With r2SCAN, we obtain for trigonal Ca1 O6 Sn1 Te1 (space group P-31c, trigonal) an EFG tensor eigenvalue Vzz for Te of 3.35 ×10²¹ V/m², a Te quadrupolar asymmetry parameter ηQ of 0.00, an EFG tensor eigenvalue Vzz for O of 10.2 ×10²¹ V/m², an O quadrupolar asymmetry parameter ηQ of 0.87, an abs(CQ) for O of 6.30 MHz and a highest ν_NQR(O) of 1.70 MHz. With r2SCAN, we obtain for La3Ni4 (space group Cmcm) a lightness in the CIE L*a*b* color space of 79, an a* coordinate in CIELAB color space of 0.00, a yellowness (b*) of 2 and a C* (CIELAB color) of 2.